Computed values

At the PBEsol at r2SCAN's lattice level, the bismuth–silicon complex (Bi_Si–Si_i) in diamond cubic Si [Fd-3m, cubic] (charge 0, Cs symmetry) (remark: further local modes may be missing) shows a d(Si–Si) (shortest at the defect, 64-site supercell, one k-point) of 2.282 Å.